First-principles data

PBEsol+D3(BJ) run on rutile GeO2 (space group P42/mnm) (remark: doubtful: it includes the strain energy of another functional's geometry) finished: relative energy vs. the Pa3̄ polymorph = -118.2 meV/atom